Calculations on the gas-phase reaction PH2(tBu) → PH(tBu) + H with a collision-limit estimate on PBE0-D3(BJ) (remark: not checked against measurements) yield an upper-bound log10 k(p→∞) at 200 °C, with k in s⁻¹ of -19.4, an upper-bound log10 k(p→∞) at 300 °C, with k in s⁻¹ of -13.0 and an upper-bound log10 k(p→∞) at 400 °C, with k in s⁻¹ of -8.6.